Simulation summary

Crystal	Space group	Case	Functional	Magnetic moment per atom [μB/atom]	experiment
Ni5Pb	R32, No. 155	on the lattice of Pd5Pb	AM05	0.29	-
Sc2MnNiAu8	I4/mmm, No. 139	-	optB86b-vdW+SOC	0.32	-
TaNi	P4/mmm, No. 123	on the lattice of TaPd	r2SCAN meta-GGA	0.16	-
Co2FeAl	Fm-3m, No. 225	-0.75% uniaxial strain along [111]	optB88-vdW	1.23	unstrained Co2FeAl (L2_1, Fm-3m): saturation moment per atom 1.32 μB (4 K)